Computed values

Calculations on a substitutional Br impurity at the Se site in Na1 Sb1 Se2 (space group R-3m) (1 in 32) with PBE+D3 yield a calculated widest band gap in the vicinity of the Fermi level of 0.607 eV and a calculated ε(lowest unoccupied) − ε(highest occupied) of 0.000 eV. When undoped Na1 Sb1 Se2 (Fm-3m) is measured, the band gap is 1.3 eV (298 K, approximate).

With r²SCAN+rVV10, we obtain for an atomically thin sheet of 2H-WS2 (2 layers) an energy of cleavage of 0.4 J/m2.

With LDA, we obtain for a substitutional Ni impurity at the Li site in Hg3 Li1 (space group P63/mmc) (1 in 6) an average DOS within approximately ±0.4 eV of the Fermi level of 0.311 states/eV per atom.

With GGA-PBEsol, we obtain for the (11-20) surface of ordered AlAs0.2Sb0.8 (space group R3m) (8.6 Å film) a surface energy per unit area of 0.6 J/m2.

Calculations on a neutral missing O atom (next to 2 Hf) in ordered Hf0.5Zr0.5O2 (space group P-4m2) (24-atom cell, from the pure elements) with SevenNet-0 (machine-learned potential) yield a defect formation energy of 6.5 eV.

Calculations on the (0001) surface of corundum-type Ti2O3 (9.3 Å film) with PW91 yield a work function φ of 3.2 eV. Experiment gives Ti2O3 (R-3c) a work function of 3.9 eV (single crystal, (10-12) face, UHV cleaved).

With MACE-MPA-0+D3(BJ) (machine-learned potential), we obtain for the (101) surface of Ba3In2O6 (space group I4/mmm) (8.2 Å film) a surface energy per unit area of 0.9 J/m2.

With PBEsol+D3(BJ), we obtain for 4H-SnS2 an E_form of -0.6 eV/atom. As measured, SnS2 (P-3m1) has a formation enthalpy of -153.6 kJ/mol (298 K).

With GGA-PBE, we obtain for Ag3 Au2 In2 Pd3 (space group Pm) (remark: doubtful: it includes the strain energy of another functional's geometry) an energy of mixing ΔE_mix (reference states: AuAg3In and AuPd3In, both in space group R3m) of -24.88 meV per atom.

Calculations on a sheet of TiPt2S2Se4 (space group Cm) (2 layers) with rev-vdW-DF2 yield an electron band mass of 0.93 m_e.

With PBE0@PBE, we obtain for the (1 0 0) surface of Br1 Pb1 S2 Sb1 (space group C2/m) (20.5 Å film) an EA of 3.7 eV.

With GFN1-xTB (tight binding), we obtain for ordered Al0.75In0.25P0.5As0.5 (space group Fmm2) an ω_max(Γ) of the simulation cell of 405.4 cm^-1 and an energy of mixing ΔE_mix (reference states: In2PAs and Al2PAs, both in space group P-4m2) of -172.4 meV per atom.

With r²SCAN, we obtain for a neutral As vacancy (next to 1 Al and 3 B) in BAl3P2As2 (space group P3m1) (32-atom cell) a cell spin magnetic moment of 1.002 Bohr magnetons and a maximum local spin moment of 0.180 Bohr magnetons.

With MACE-MPA-0 (machine-learned potential), we obtain for C2 Hf1 Ta1 (space group R-3m) an E_form of -0.9 eV/atom.

Calculations on SiC (space group R3m) with HSE yield a calculated smallest direct gap of 2.908 eV. Measurements on SiC (cubic, F-43m) find a smallest direct gap of 6.0 eV (300 K).

Calculations on a (100) surface slab of Ga3 Ta2 (about 10 Å thick ({310} on the underlying cubic axes)) with GGA-PBE yield an a-axis lattice constant of 4.024 angstrom, a cell length b of 6.417 angstrom, an average nearest-neighbor distance ⟨dNN⟩ of 2.724 angstrom and a z_max − z_min of the atomic positions of 8.743 angstrom.